First-principles data

In4NSbPAs (Cm, no. 8) / r2SCAN meta-GGA / highest zone-center phonon frequency of the computed cell: 493.7 cm-1 / alloy formation enthalpy from the Cm parent compounds In4NP2As and In4NSb2As: -5.602 meV atom⁻¹
CuSnAs2 (I-42d, no. 122) / MACE-MPA-0 (machine-learned potential) (remark: without LO-TO splitting) / highest Γ-point phonon frequency: 228 cm-1
PbSi3CGe3 (Amm2) / HSE12s / atomic volume: 19.0 A^3/atom
Ca3Ti2O7 (I4/mmm, no. 139) / HSE06 hybrid DFT / ΔE_f: -3.24 eV per atom; vs expt.: Ca3Ti2O7 (Cmc21): formation enthalpy = -3950.5 kJ/mol (298 K)
ordered InP0.8Sb0.2 (I-4, no. 82) / DFT (PBEsol) / bulk modulus B_0: 61 GPa
MgRh3B (Pm-3m, no. 221) / r2SCAN meta-GGA / atomic volume: 13.5 A^3/atom
IrRhZnGa (F-43m, no. 216), ε_biax = +3% in the (110) plane, all other strains zero / r2SCAN meta-GGA / wavenumber of the lowest-lying optical phonon at the Brillouin zone centre (negative if imaginary): 135.0 cm-1
Ba2Zn4AlGaSn2 (Amm2, no. 38) / r2SCAN+D3(BJ) / ΔE_f: -0.40 eV per atom
IrPd3 (I4/mmm, no. 139) / r2SCAN meta-GGA / phonon-limited in-plane resistivity ρ_ab at room temperature: 11.63 μΩ-cm / phonon-limited electrical resistivity ρ_c at room temperature: 24.45 μΩ-cm / electron-phonon coupling strength λ: 0.307 / electronic MFP λ_e (T = 300 K): 6.185 nm
CaNi3Zn2 (P6/mmm), on the lattice of CaNi3Al2 / r2SCAN meta-GGA / net magnetic moment μ: 0.00 μB per atom
Sn2PtS3Se3 (P3m1, no. 156), at p = 2 GPa / rVV10 / atomic volume: 22.4 A^3/atom
Al3B2P3As2 (R3m, no. 160) / DFT (PBEsol) (remark: without LO-TO splitting) / highest Γ-point phonon frequency: 734 cm-1